{"compound": "Pt₄CuAl intermetallic", "space_group": "Cmmm", "system": "(111) slab", "method": "r2SCAN", "work function φ [eV]": 4.90}
{"compound": "ScMgFe2Ir4", "space_group": "P4/mmm", "system": "(111) surface", "method": "r2SCAN", "work function φ [eV]": 4.11}